DFT results

HfCp(NMe2)3 adsorbed on hydroxylated bixbyite Y2O3(111), with 3.1 bridging OH per nm², undissociated, 0.52 molecules/nm²
functional: r²SCAN+rVV10
remark: a bond of the surface opens
shortest bond from adsorbate C to surface Y: 3.02 Å
shortest bond from adsorbate N to surface Y: 2.66 Å
shortest bond from adsorbate Hf to surface O: 2.16 Å
largest change in Hf-N bond length on adsorption: 0.183 Å
largest change in Hf-C bond length on adsorption: 0.089 Å
largest change in C-N bond length on adsorption: 0.019 Å